Calculations on Ba$_4$P$_2$S (space group Cc) with HSE06 yield a theoretical band gap of 1.84 eV.